Calculated properties

## Sn2IrO6 (P42/mnm)
r²SCAN results
remark: the magnetic order is undecided
net moment: 0.00 μB/atom

## Pb2SnGeTe4 (Cm), (201) surface
r²SCAN results
surface energy: 0.25 J/m2

## tetragonal Pd4Ir4Ge (I4/mmm)
r²SCAN results
bulk modulus: 257 GPa

## Zr3TiN4 (C2/m)
r²SCAN results
energy of formation: -1.90 eV/atom